1. clean Ag(111) single-crystal surface, ordered monolayer of the amine C4H11N (R-NH2 → RNH2*, R = butyl), 5.56 molecules per nm², 2 per cell: rev-vdW-DF2 (remark: not every molecule is bonded to the surface) number of gauche defects in the tails 0 per cell, mean number of surface anchoring bonds 0.5 per molecule, length of the bond between the molecule's nitrogen atom and the surface silver atom 2.41 angstrom
2. bare (-111) surface of the monoclinic polymorph of HfO2, ordered monolayer of the carboxylic acid C12H25NO2 (R-COOH → RCOO* + H*, R = 11-aminoundecyl, H* on a surface anion), 4.58 molecules per nm², 2 per cell: rev-vdW-DF2 number of gauche defects in the tails 0 per cell, mean number of surface anchoring bonds 1.5 per molecule, mean bonding distance between oxygen in the molecule and hafnium in the surface 2.18 angstrom
3. fully OH-capped 4H-SiC(0001) surface, one OH per topmost Si, ordered monolayer of the silanetriol C4H12O3Si (O-H* + R-Si(OH)3 → O-Si(OH)2R* + H2O, R = butyl), 4.88 molecules per nm², 2 per cell: rev-vdW-DF2 (remark: on the hexagonally stacked one of this polytype's two terraces; the silanes aren't cross-linked) number of gauche defects in the tails 0 per cell, mean number of surface anchoring bonds 1 per molecule, mean bonding distance between silicon in the molecule and oxygen in the surface 1.65 angstrom
4. clean wz-ZnO(10-10) surface, ordered monolayer of the carboxylic acid C7H5F9O2 (R-COOH → RCOO* + H*, R = 1H,1H,2H,2H-perfluorohexyl, H* on a surface anion), 2.98 molecules per nm², 1 per cell: rev-vdW-DF2 number of gauche defects in the tails 0 per cell, mean number of surface anchoring bonds 2 per molecule, mean bonding distance between oxygen in the molecule and zinc in the surface 2.01 angstrom
5. pristine (010) surface of β-Ga2O3, ordered monolayer of the sulfonic acid C10H5F17O3S (R-SO3H → RSO3* + H*, R = 1H,1H,2H,2H-perfluorodecyl, H* on a surface anion), 1.46 molecules per nm², 1 per cell: rev-vdW-DF2 number of gauche defects in the tails 0 per cell, mean number of surface anchoring bonds 2 per molecule, mean bonding distance between oxygen in the molecule and gallium in the surface 1.94 angstrom
6. clean Rh(111) single-crystal surface, ordered monolayer of the alcohol C10H5F17O (R-OH → RO* + ½ H2, R = 1H,1H,2H,2H-perfluorodecyl), 3.22 molecules per nm², 2 per cell: rev-vdW-DF2 number of gauche defects in the tails 0 per cell, mean number of surface anchoring bonds 2.5 per molecule, mean bonding distance between oxygen in the molecule and rhodium in the surface 2.13 angstrom
7. clean (110) facet of RuAl, ordered monolayer of the carboxylic acid C19H38O2 (R-COOH → RCOO* + ½ H2, R = octadecyl), 3.99 molecules per nm², 1 per cell: rev-vdW-DF2 (remark: r2SCAN+rVV10's magnetism here may be an artefact) number of gauche defects in the tails 0 per cell, mean number of surface anchoring bonds 2 per molecule, length of the bond between the molecule's oxygen atom and the surface aluminum atom 1.92 angstrom, length of the bond between the molecule's oxygen atom and the surface ruthenium atom 2.13 angstrom
8. bare Re(0001), ordered monolayer of the thiol C8H18S (R-SH → RS* + ½ H2, R = octyl), 4.36 molecules per nm², 2 per cell: rev-vdW-DF2 number of gauche defects in the tails 0 per cell, mean number of surface anchoring bonds 3 per molecule, mean bonding distance between sulfur in the molecule and rhenium in the surface 2.53 angstrom
9. bare CoSi2(111), ending in a Si-Co-Si trilayer, ordered monolayer of the thiol C8H18S (R-SH → RS* + ½ H2, R = octyl), 3.28 molecules per nm², 2 per cell: rev-vdW-DF2 number of gauche defects in the tails 0 per cell, mean number of surface anchoring bonds 2 per molecule, mean bonding distance between sulfur in the molecule and silicon in the surface 2.24 angstrom, mean bonding distance between sulfur in the molecule and cobalt in the surface 2.30 angstrom
10. H-terminated diamond(111), with one H on each top C atom, ordered monolayer of the alkene C6H12 (C-H* + R-CH=CH2 → C-CH2CH2R*, R = butyl), 3.65 molecules per nm², 1 per cell: rev-vdW-DF2 number of gauche defects in the tails 0 per cell, mean number of surface anchoring bonds 1 per molecule, bond length from the molecule's C to the surface's C 1.59 Å
11. clean (10-10) facet of GaN, ordered monolayer of the amine C8H19N (R-NH2 → RNH2*, R = octyl), 2.43 molecules per nm², 2 per cell: rev-vdW-DF2 (remark: protons moved, so the layer isn't quite the equation's product) number of gauche defects in the tails 0 per cell, mean number of surface anchoring bonds 1 per molecule, mean bonding distance between nitrogen in the molecule and gallium in the surface 1.92 angstrom
12. clean rutile SnO2(110), ordered monolayer of the amine C18H39N (R-NH2 → RNH2*, R = octadecyl), 4.66 molecules per nm², 2 per cell: rev-vdW-DF2 (remark: sensitive to the slab's thickness; not every molecule is bonded to the surface) number of gauche defects in the tails 0 per cell, mean number of surface anchoring bonds 0.5 per molecule, length of the bond between the molecule's nitrogen atom and the surface tin atom 2.26 angstrom
13. hydroxylated monoclinic ZrO2(-111) with 4.5 bridging OH per nm², ordered monolayer of the aminosilane C8H21NSi (O-H* + R-SiMe2(NMe2) → O-SiMe2R* + HNMe2, R = butyl), 2.25 molecules per nm², 1 per cell: rev-vdW-DF2 (remark: includes a rearrangement of the surface) number of gauche defects in the tails 0 per cell, mean number of surface anchoring bonds 1 per molecule, length of the bond between the molecule's silicon atom and the surface oxygen atom 1.66 angstrom
14. clean Al(111) single-crystal surface, ordered monolayer of the amine C12H27N (R-NH2 → RNH2*, R = dodecyl), 3.63 molecules per nm², 1 per cell: rev-vdW-DF2 number of gauche defects in the tails 0 per cell, mean number of surface anchoring bonds 1 per molecule, length of the bond between the molecule's nitrogen atom and the surface aluminum atom 2.14 angstrom
15. bare Nb(110), ordered monolayer of the carboxylic acid C19H38O2 (R-COOH → RCOO* + ½ H2, R = octadecyl), 5.21 molecules per nm², 2 per cell: rev-vdW-DF2 (remark: a carboxylate has bent over, and binds through its carbon too) number of gauche defects in the tails 0 per cell, mean number of surface anchoring bonds 8.5 per molecule, mean bonding distance between oxygen in the molecule and niobium in the surface 2.27 angstrom, mean bonding distance between carbon in the molecule and niobium in the surface 2.50 angstrom
16. bare α-Al2O3(0001) slab, ordered monolayer of the carboxylic acid C12H25NO2 (R-COOH → RCOO* + H*, R = 11-aminoundecyl, H* on a surface anion), 2.56 molecules per nm², 1 per cell: rev-vdW-DF2 number of gauche defects in the tails 0 per cell, mean number of surface anchoring bonds 1 per molecule, length of the bond between the molecule's oxygen atom and the surface aluminum atom 1.82 angstrom
17. bare AlN(10-10), ordered monolayer of the carboxylic acid C13H23F3O2 (R-COOH → RCOO* + H*, R = 12,12,12-trifluorododecyl, H* on a surface anion), 2.59 molecules per nm², 2 per cell: rev-vdW-DF2 number of gauche defects in the tails 0 per cell, mean number of surface anchoring bonds 2 per molecule, mean bonding distance between oxygen in the molecule and aluminum in the surface 1.87 angstrom
18. clean Co(0001) single-crystal surface, ordered monolayer of the amine C10H6F17N (R-NH2 → RNH2*, R = 1H,1H,2H,2H-perfluorodecyl), 3.81 molecules per nm², 2 per cell: rev-vdW-DF2 number of gauche defects in the tails 0 per cell, mean number of surface anchoring bonds 1 per molecule, mean bonding distance between nitrogen in the molecule and cobalt in the surface 2.12 angstrom
19. clean Pt(111) single-crystal surface, ordered monolayer of the phosphonic acid C12H27O3P (R-PO(OH)2 → RPO3* + H2, R = dodecyl), 4.28 molecules per nm², 2 per cell: rev-vdW-DF2 number of gauche defects in the tails 0 per cell, mean number of surface anchoring bonds 3 per molecule, mean bonding distance between oxygen in the molecule and platinum in the surface 2.07 angstrom